Simulation summary

According to r2SCAN+rVV10, PtO2 (Cmce) has an exfoliation energy of 25.3 meV/Å², an exfoliation energy of 71 meV/atom and an exfoliation energy from a better stacking of 28.4 meV/Å².